First-principles data

Compound; Symmetry; Case; Functional; Remark; Surface energy [J/m2]
GaHf6N3(10-1); P2_1/m, no. 11; -; r2SCAN; -; 1.96
Hg8Zn7VO16(11-1); C2/m, no. 12; -; r2SCAN; -; 0.33
Y3SnN2(10-12); P6_3/mmc, no. 194; -; r2SCAN; -; 1.27
CaPd2Si(101); Pnma, no. 62; -; r2SCAN; -; 1.11
Mg2Si5N8(110); Pmn2_1, no. 31; -; r2SCAN; -; 1.85
BaTeO4(110); P2_1/c, no. 14; -; r2SCAN; -; 0.56
ErBiO3; Ibca; (110) surface; r2SCAN+rVV10; -; 0.86
ScIrCu(121); Imma, no. 74; -; r2SCAN; -; 1.95
Cs3Fe2F9(20-21); P6_3/mmc, no. 194; -; r2SCAN+U; -; 0.21
AgGa2AsSe2(001); I-4m2, no. 119; -; r2SCAN+rVV10; may be polar; 1.13
Y3Au4Al7(010); Immm, no. 71; -; r2SCAN; -; 1.35
Sr3V2O8; R-3m; (10-11) surface; r2SCAN; -; 0.74